Computed values

Cu4Mo5O17 [P-1] by r²SCAN → crystal density 5.35 g/cm^3, formation energy with respect to competing phases 1 meV per atom, cohesive energy of the solid 5.26 eV per atom
CdZr6N4 [Cmcm] by r2SCAN+rVV10 → crystal density 7.35 g/cm^3, formation energy with respect to competing phases 59 meV per atom, cohesive energy of the solid 6.61 eV per atom, Fermi-level density of states 0.35 per eV per atom
Zr2Zn2In [P4/mbm] by r²SCAN → crystal density 7.49 g/cm^3, formation energy with respect to competing phases 47 meV per atom, cohesive energy of the solid 3.71 eV per atom, Fermi-level density of states 0.43 per eV per atom
Ag2BeSiO4 [Pca2_1] by r²SCAN → crystal density 5.92 g/cm^3, formation energy with respect to competing phases 26 meV per atom, cohesive energy of the solid 5.11 eV per atom